* cubic PdSe2 (space group Pa-3): r²SCAN shear modulus μ 13 GPa, elastic modulus 39 GPa
* orthorhombic NiTiF8(100) surface (space group Imm2): r2SCAN+rVV10 (remark: the crystal distorts in a learned potential) IE (semilocal DFT) 10.76 eV, E_vac − E_CBM (semilocal DFT) 9.33 eV